| Crystal | Space group | Method | Enthalpy of formation [eV per atom] |
|---|---|---|---|
| AuSbAs | P213 | r²SCAN+rVV10 | -0.02 |
| ThO(CO3) | Amm2 | r²SCAN+rVV10 | -2.85 |